Compound, Space group, Theory, Enthalpy of formation [eV per atom]
ScNi3, Pm-3m, r²SCAN, -0.36
Ni3Cu, R-3m, r²SCAN, 0.03
Y2Sn, Pnma, r²SCAN, -0.70
NaBeAsO4, I-4, r²SCAN, -2.08
Li6CrH8, Fm-3m, r²SCAN, -0.36
Tl2AgIrCl6, Fm-3m, r2SCAN+rVV10, -0.93
Ba2Pt3Si5, Ibam, r²SCAN, -0.76
MnCrO3, P-1, r2SCAN+U, -2.17
Sc3Au2Al3, P-62m, r²SCAN, -0.64
Ca3LaZn8, P3m1, r²SCAN, -0.30
Li2FeF5, C2/c, r2SCAN+U, -2.91
Fe2AsTe3, Pm, r²SCAN, -0.04
Ca2Pd2Pt2As3, I-4m2, r²SCAN, -0.91
Ba4IrSn, C2/c, r²SCAN, -0.43
CaP4O11, Cmce, r²SCAN, -2.48
Fr3CoF7, Pbam, r2SCAN+U, -2.53